Calculated properties

| Compound | Space group | System | Method | Average electron effective mass [m_e] |
|---|---|---|---|---|
| 2H-MoTe2 | P63/mmc | sheet, 2 layers | LDA | 0.53 |